First-principles data

compound  symmetry  case  method  result
BeZnTe2  Pmn21  -1.2% uniaxial strain parallel to [001]  DFT-r2SCAN  frequency of the lowest Γ-point optical mode (negative values denote imaginary frequencies) 55.72 cm-1; mean electronic dielectric constant ε_∞ 7.369; orientationally averaged refractive index in the long-wavelength limit 2.715
TiGeO4  Cmmm  +0.75% uniaxial strain parallel to [001]  DFT-PBEsol  frequency of the lowest Γ-point optical mode (negative values denote imaginary frequencies) 112.9 cm-1; lattice thermal conductivity at room temperature, averaged over x, y and z 18.25 W/(m K); directionally averaged lattice thermal conductivity at room temperature without isotope scattering 18.54 W/(m K)
In3Al2N4As  R3m  -  DFT-r2SCAN  frequency of the lowest Γ-point optical mode (negative values denote imaginary frequencies) 46.32 cm-1
MgCd3Te4  P3m1  uniaxial [1-100] strain of +2%, laterally clamped  DFT-PBEsol  frequency of the lowest Γ-point optical mode (negative values denote imaginary frequencies) 23.76 cm-1
CaYIr2Ga  Imm2  +1.5% [001]/[100] shear strain  DFT-r2SCAN  frequency of the lowest Γ-point optical mode (negative values denote imaginary frequencies) 88.41 cm-1
Na2NbO3F  I4mm  -  DFT-PBEsol  frequency of the lowest Γ-point optical mode (negative values denote imaginary frequencies) -31.25 cm-1; mean electronic dielectric constant ε_∞ 3.727; orientationally averaged refractive index in the long-wavelength limit 1.930; double refraction (n_e − n_o) -0.375
In3AlAs2Sb2  Cmm2  -1% uniaxial strain parallel to [010]  SevenNet-l3i5 (machine-learned potential)  frequency of the lowest Γ-point optical mode (negative values denote imaginary frequencies) 41.25 cm-1
MgNb2Rh3  P4/mmm  -  HISS  frequency of the lowest Γ-point optical mode (negative values denote imaginary frequencies) 85.45 cm-1
PbBrI  R-3m  external pressure of 3 GPa  DFT (LDA)  frequency of the lowest Γ-point optical mode (negative values denote imaginary frequencies) 28.63 cm-1
Ba2HfSe4  I4/mmm  -  MACE-MPA-0 (machine-learned potential)  frequency of the lowest Γ-point optical mode (negative values denote imaginary frequencies) 30.10 cm-1
4H-Ge  -  -2.4% uniaxial strain parallel to [11-20]  SG4  frequency of the lowest Γ-point optical mode (negative values denote imaginary frequencies) 44.71 cm-1
Zr2TiSe3Te3  P3m1  -  rVV10  frequency of the lowest Γ-point optical mode (negative values denote imaginary frequencies) 20.76 cm-1